First-principles data

* Si(100)-(2×1) surface with every surface dimer terminated by one H per atom, etch step (*Si)Si(OH)3 + H2O(g) → *SiH + Si(OH)4(g) (H2O breaking the last Si-Si back bond; once the site has reacted with 2 H2O), 1.18 nm² cell: HSE06-D3(BJ)//r2SCAN+rVV10 (remark: not checked against measurements) adsorption energy before reaction (negative if bound) -0.42 eV, reaction energy (from the separated reactants to the separated products) -0.88 eV, reaction energy (from the separated reactants to the adsorbed products, before desorption) -1.33 eV, desorption energy of the gaseous product 0.44 eV